Simulation summary

Calculations on Zr on Hf's site next to a vacancy of O in monoclinic HfO2 in P21/c (charge -1, spin 1/2, on the O site with 4 Hf at a mean 2.20 Å, about C1 symmetry, nucleus: Hf with 6 O at 2.02 to 2.28 Å, 3.28 Å from the atom with the most spin) with HSE06 hybrid DFT (remark: hardly checked against measurements for such a metal; the orbital term is left out, and may be large; the isotropic part lacks core polarization) yield a ¹⁷⁷Hf HFC principal value A_ii (lowest in magnitude) of -0.04 MHz, a hafnium-177 hyperfine interaction tensor eigenvalue with the middle absolute value of -4.88 MHz and a ¹⁷⁷Hf A-tensor eigenvalue of largest magnitude of -10.3 MHz.